Q: What does DFT (r2SCAN) give for NbRhB3 in Cmcm?
A: The PDOS(E<sub>F</sub>) of niobium 4d orbitals per eV per atom of Nb is 0.50, the PDOS(E<sub>F</sub>) of rhodium 4d orbitals per eV per atom of Rh is 0.38 and the PDOS(E<sub>F</sub>) of boron 2p orbitals per eV per atom of B is 0.077.

Q: What does r2SCAN+rVV10 give for NiIrTe<sub>4</sub> in P2/m?
A: The PDOS(E<sub>F</sub>) of nickel 3d orbitals per eV per atom of Ni is 0.28, the PDOS(E<sub>F</sub>) of iridium 5d orbitals per eV per atom of Ir is 0.23, the PDOS(E<sub>F</sub>) of tellurium 5s orbitals per eV per atom of Te is 0.012 and the PDOS(E<sub>F</sub>) of tellurium 5p orbitals per eV per atom of Te is 0.33.

Task: estimate the DFT (r2SCAN) result for LiCeCu2P2 in P-3m1.
Answer: PDOS(E<sub>F</sub>) of cerium 5d orbitals per eV per atom of Ce 0.059, PDOS(E<sub>F</sub>) of cerium 4f orbitals per eV per atom of Ce 1.40, PDOS(E<sub>F</sub>) of copper 3d orbitals per eV per atom of Cu 0.013 and PDOS(E<sub>F</sub>) of phosphorus 3p orbitals per eV per atom of P 0.015

Task: estimate the DFT (r2SCAN) result for Ta<sub>9</sub>W in P2<sub>1</sub>/m.
Answer: PDOS(E<sub>F</sub>) of tantalum 5d orbitals per eV per atom of Ta 0.95 and PDOS(E<sub>F</sub>) of tungsten 5d orbitals per eV per atom of W 0.64

Q: What does DFT (r2SCAN) give for MnRuIrAl in F-43m?
A: The PDOS(E<sub>F</sub>) of manganese 3d orbitals per eV per atom of Mn is 0.51, the PDOS(E<sub>F</sub>) of ruthenium 4d orbitals per eV per atom of Ru is 0.77, the PDOS(E<sub>F</sub>) of iridium 5d orbitals per eV per atom of Ir is 0.46 and the PDOS(E<sub>F</sub>) of aluminum 3p orbitals per eV per atom of Al is 0.098.

Task: estimate the DFT (r2SCAN) result for Ta<sub>3</sub>Mo<sub>5</sub> in P2/m.
Answer: PDOS(E<sub>F</sub>) of tantalum 5d orbitals per eV per atom of Ta 0.40 and PDOS(E<sub>F</sub>) of molybdenum 4d orbitals per eV per atom of Mo 0.39

Task: estimate the DFT (r2SCAN) result for NiPtZnAl in F-43m.
Answer: PDOS(E<sub>F</sub>) of nickel 3d orbitals per eV per atom of Ni 0.71, PDOS(E<sub>F</sub>) of platinum 5d orbitals per eV per atom of Pt 0.30, PDOS(E<sub>F</sub>) of zinc 3d orbitals per eV per atom of Zn 0.010 and PDOS(E<sub>F</sub>) of aluminum 3p orbitals per eV per atom of Al 0.37

Q: What does DFT (r2SCAN) give for CuPtSnS<sub>4</sub> in Imma?
A: The PDOS(E<sub>F</sub>) of copper 3d orbitals per eV per atom of Cu is 0.11, the PDOS(E<sub>F</sub>) of platinum 5d orbitals per eV per atom of Pt is 0.79, the PDOS(E<sub>F</sub>) of tin 5s orbitals per eV per atom of Sn is 0.093, the PDOS(E<sub>F</sub>) of tin 5p orbitals per eV per atom of Sn is 0.042 and the PDOS(E<sub>F</sub>) of sulfur 3p orbitals per eV per atom of S is 0.27.

Q: What does DFT (r2SCAN) give for SrCaRu<sub>2</sub>Ge<sub>2</sub> in P4mm?
A: The PDOS(E<sub>F</sub>) of strontium 4d orbitals per eV per atom of Sr is 0.19, the PDOS(E<sub>F</sub>) of calcium 3d orbitals per eV per atom of Ca is 0.10, the PDOS(E<sub>F</sub>) of ruthenium 4d orbitals per eV per atom of Ru is 0.38, the PDOS(E<sub>F</sub>) of germanium 4s orbitals per eV per atom of Ge is 0.014 and the PDOS(E<sub>F</sub>) of germanium 4p orbitals per eV per atom of Ge is 0.24.

Q: What does DFT (r2SCAN) give for YZn2 in Fd-3m?
A: The PDOS(E<sub>F</sub>) of yttrium 4d orbitals per eV per atom of Y is 1.00 and the PDOS(E<sub>F</sub>) of zinc 3d orbitals per eV per atom of Zn is 0.011.

Task: estimate the DFT (r2SCAN) result for BiSc<sub>3</sub>N<sub>2</sub> in P6<sub>3</sub>/mmc.
Answer: PDOS(E<sub>F</sub>) of bismuth 6s orbitals per eV per atom of Bi 0.021, PDOS(E<sub>F</sub>) of bismuth 6p orbitals per eV per atom of Bi 0.37, PDOS(E<sub>F</sub>) of scandium 3d orbitals per eV per atom of Sc 0.60 and PDOS(E<sub>F</sub>) of nitrogen 2p orbitals per eV per atom of N 0.039

Q: What does DFT (r2SCAN) give for Y2CuAu3Ge4 in P-4m2?
A: The PDOS(E<sub>F</sub>) of yttrium 4d orbitals per eV per atom of Y is 0.47, the PDOS(E<sub>F</sub>) of copper 3d orbitals per eV per atom of Cu is 0.10, the PDOS(E<sub>F</sub>) of gold 5d orbitals per eV per atom of Au is 0.11, the PDOS(E<sub>F</sub>) of germanium 4s orbitals per eV per atom of Ge is 0.071 and the PDOS(E<sub>F</sub>) of germanium 4p orbitals per eV per atom of Ge is 0.30.

Q: What does DFT (r2SCAN) give for Pt3InB in R-3m?
A: The PDOS(E<sub>F</sub>) of platinum 5d orbitals per eV per atom of Pt is 0.18, the PDOS(E<sub>F</sub>) of indium 5s orbitals per eV per atom of In is 0.12, the PDOS(E<sub>F</sub>) of indium 5p orbitals per eV per atom of In is 0.24 and the PDOS(E<sub>F</sub>) of boron 2p orbitals per eV per atom of B is 0.15.

Q: What does DFT (r2SCAN) give for Na2MgRh2O6 in C2/m?
A: The PDOS(E<sub>F</sub>) of rhodium 4d orbitals per eV per atom of Rh is 0.53 and the PDOS(E<sub>F</sub>) of oxygen 2p orbitals per eV per atom of O is 0.14.

Q: What does DFT (r2SCAN) give for Mn<sub>3</sub>Pd<sub>4</sub>Ge in I4/mmm?
A: The PDOS(E<sub>F</sub>) of manganese 3d orbitals per eV per atom of Mn is 0.17, the PDOS(E<sub>F</sub>) of palladium 4d orbitals per eV per atom of Pd is 0.20, the PDOS(E<sub>F</sub>) of germanium 4s orbitals per eV per atom of Ge is 0.036 and the PDOS(E<sub>F</sub>) of germanium 4p orbitals per eV per atom of Ge is 0.61.

Q: What does DFT (r2SCAN) give for Y2Sc4Au3C3 in C2/c?
A: The PDOS(E<sub>F</sub>) of yttrium 4d orbitals per eV per atom of Y is 0.78, the PDOS(E<sub>F</sub>) of scandium 3d orbitals per eV per atom of Sc is 0.74, the PDOS(E<sub>F</sub>) of gold 5d orbitals per eV per atom of Au is 0.061 and the PDOS(E<sub>F</sub>) of carbon 2p orbitals per eV per atom of C is 0.13.

Task: estimate the DFT (r2SCAN) result for Sc<sub>2</sub>Mn<sub>3</sub>Ru in C2/m.
Answer: PDOS(E<sub>F</sub>) of scandium 3d orbitals per eV per atom of Sc 0.68, PDOS(E<sub>F</sub>) of manganese 3d orbitals per eV per atom of Mn 0.49 and PDOS(E<sub>F</sub>) of ruthenium 4d orbitals per eV per atom of Ru 0.33

Q: What does r2SCAN+rVV10 give for PuAs in Fm-3m?
A: The PDOS(E<sub>F</sub>) of plutonium 6d orbitals per eV per atom of Pu is 0.12, the PDOS(E<sub>F</sub>) of plutonium 5f orbitals per eV per atom of Pu is 0.16, the PDOS(E<sub>F</sub>) of arsenic 4s orbitals per eV per atom of As is 0.001 and the PDOS(E<sub>F</sub>) of arsenic 4p orbitals per eV per atom of As is 0.081.

Q: What does DFT (r2SCAN) give for Fe<sub>2</sub>WSi in P4/mmm?
A: The PDOS(E<sub>F</sub>) of iron 3d orbitals per eV per atom of Fe is 0.29, the PDOS(E<sub>F</sub>) of tungsten 5d orbitals per eV per atom of W is 0.24 and the PDOS(E<sub>F</sub>) of silicon 3p orbitals per eV per atom of Si is 0.068.

Task: estimate the DFT (r2SCAN) result for BaRuGe<sub>3</sub> in I4mm.
Answer: PDOS(E<sub>F</sub>) of barium 5d orbitals per eV per atom of Ba 0.43, PDOS(E<sub>F</sub>) of ruthenium 4d orbitals per eV per atom of Ru 0.91, PDOS(E<sub>F</sub>) of germanium 4s orbitals per eV per atom of Ge 0.049 and PDOS(E<sub>F</sub>) of germanium 4p orbitals per eV per atom of Ge 0.37

Task: estimate the DFT (r2SCAN) result for CoRuSb<sub>6</sub> in C2/m.
Answer: PDOS(E<sub>F</sub>) of cobalt 3d orbitals per eV per atom of Co 0.56, PDOS(E<sub>F</sub>) of ruthenium 4d orbitals per eV per atom of Ru 1.01, PDOS(E<sub>F</sub>) of antimony 5s orbitals per eV per atom of Sb 0.019 and PDOS(E<sub>F</sub>) of antimony 5p orbitals per eV per atom of Sb 0.54

Task: estimate the DFT (r2SCAN) result for MgIn<sub>2</sub>Sn<sub>6</sub> in C2/m.
Answer: PDOS(E<sub>F</sub>) of indium 5s orbitals per eV per atom of In 0.007, PDOS(E<sub>F</sub>) of indium 5p orbitals per eV per atom of In 0.028, PDOS(E<sub>F</sub>) of tin 5s orbitals per eV per atom of Sn 0.007 and PDOS(E<sub>F</sub>) of tin 5p orbitals per eV per atom of Sn 0.043

Q: What does DFT (r2SCAN) give for Mg<sub>8</sub>RhIn<sub>5</sub> in I-4?
A: The PDOS(E<sub>F</sub>) of rhodium 4d orbitals per eV per atom of Rh is 0.23, the PDOS(E<sub>F</sub>) of indium 5s orbitals per eV per atom of In is 0.090 and the PDOS(E<sub>F</sub>) of indium 5p orbitals per eV per atom of In is 0.52.

Q: What does r2SCAN+rVV10 give for Cs<sub>5</sub>PdAs<sub>2</sub> in P6<sub>3</sub>/mmc?
A: The PDOS(E<sub>F</sub>) of palladium 4d orbitals per eV per atom of Pd is 1.15, the PDOS(E<sub>F</sub>) of arsenic 4s orbitals per eV per atom of As is 0.005 and the PDOS(E<sub>F</sub>) of arsenic 4p orbitals per eV per atom of As is 1.35.